Simulation summary

HISS predicts that a Mn substitutional on Cu in Ni2CuIn2 in P-3m1 (1 in 6) has a density of states within about 0.4 eV of the Fermi energy of 0.325 states/eV per atom, a near-EF spin polarization of -0.91 %, a total magnetic moment per cell of 4.747 Bohr magnetons and a largest local magnetic moment (spin contribution) of 4.324 Bohr magnetons.
r2SCAN+D3(BJ)-ATM gives a neutral Te self-interstitial in dicopper telluride in C2/m (24-atom cell) a density of states within about 0.4 eV of the Fermi energy of 0.277 states/eV per atom.
HSE06 gives Lu substituting for Y in YSc2Pd4Zn in R-3m (1 in 4) a density of states within about 0.4 eV of the Fermi energy of 0.502 states/eV per atom.
r2SCAN-L gives delta-Pd2Al3 in P-3m1 a density of states within about 0.4 eV of the Fermi energy of 0.239 states/eV per atom.
r2SCAN+SOC predicts that a Cd substitutional on Zn in Sc4AgZn in P4/mmm (1 in 4) has a density of states within about 0.4 eV of the Fermi energy of 1.292 states/eV per atom.
GGA-PBEsol gives a Mn substitutional on Cu in η-Ti4Cu2O (1 in 8) a density of states within about 0.4 eV of the Fermi energy of 0.905 states/eV per atom, a near-EF spin polarization of -1.99 %, a total magnetic moment per cell of 1.445 Bohr magnetons and a largest local magnetic moment (spin contribution) of 0.121 Bohr magnetons.
MS-B86bl gives La2Cu6Al in P-3m1 a density of states within about 0.4 eV of the Fermi energy of 0.548 states/eV per atom.
r2SCAN-L predicts that Sr2Pd4ZnSi3 in P-4m2 has a density of states within about 0.4 eV of the Fermi energy of 0.501 states/eV per atom.